First-principles data

HSE06 hybrid DFT predicts that TiMoN2O2 (C2/m) has a computed bandgap energy of 2.6 eV.
r2SCAN meta-GGA predicts that In3AlN4 (Pm) (+1% uniaxial strain along [100]) has a conduction-band effective mass of 0.10 m_0.